Calculated properties

LaCu13 (space group Fm-3c) was studied in r²SCAN+rVV10, where its density equals 8.59 g/cm3, its energy above the convex hull of competing phases equals -14 meV per atom, its atomisation energy per atom equals 4.21 eV per atom and its DOS at EF equals 0.32 per eV per atom.